gaseous BBr3(py)⁺, doublet, cation of: tribromo(pyridine)boron by ωB97X-D3(BJ) -> shortest B–Br bond length (central atom to ligand) 1.920 angstrom, maximum centre-to-ligand B–Br distance 2.044 angstrom, R_B–N 1.559 angstrom, smallest bromine–boron–bromine angle 85 °, max. bond angle Br-B-Br 114 °, smallest angle between B–Br and B–N bonds at the same B atom 111 °